DFT results

[r2SCAN+rVV10] TiV2Cr [P4/mmm, #123], (110) surface, 4.1 Å film: electronic DOS in a window of about ±0.2 eV centered on the Fermi energy = 1.333 states/eV per atom
[PBEsol+SOC] PrCoGe3 [I4mm]: electronic DOS in a window of about ±0.2 eV centered on the Fermi energy = 1.809 states/eV per atom, largest local magnetic moment (spin contribution) = 1.861 Bohr magnetons, maximum absolute local orbital moment = 1.785 Bohr magnetons
[DFT-PBEsol] Ti2FeIn [P4/mmm, #123], (110) surface, 8.2 Å film: electronic DOS in a window of about ±0.2 eV centered on the Fermi energy = 0.936 states/eV per atom
[DFT-HSE06] WMo2O6 [P42/mnm], (100) surface, 4.9 Å film: electronic DOS in a window of about ±0.2 eV centered on the Fermi energy = 0.399 states/eV per atom